Calculated properties

crystal	space group	method	result
AlBNP	P3m1	DD-PBE0	calculated smallest direct gap 2.197 eV
CoNi2Cu	P4/mmm	HSE06	lowest q = 0 optical phonon frequency ν$_{opt}$ (minus sign if imaginary) 145.5 cm^-1